Task: estimate the result of a mean-field microkinetic model on optB88-vdW//rev-vdW-DF2 (worse than guessing on published processes) for two-step (AB) thermal ALD of Mo on single-crystal Mo(111), A = MoF6, B = N2H4 (doses: 10 Pa for 2 s then 100 Pa for 10 s, with 5 s purges) (remark: this model missed its lab check; saturation is unsure, as dense layers rebuild the surface; no growth of Mo, with solid MoN favoured; that may be false, as this functional puts deposition too far uphill).
Answer: net Mo growth per cycle at 100 °C 0.00 atoms/nm²